Calculated properties

Compound; Space group; Theory; Average Sb-site bond length (4 nearest neighbors) [Å]
In3AlSb2As2; C2; r2SCAN meta-GGA; 2.783
Ba2SrSb2AsP3; Cm; r2SCAN meta-GGA; 2.849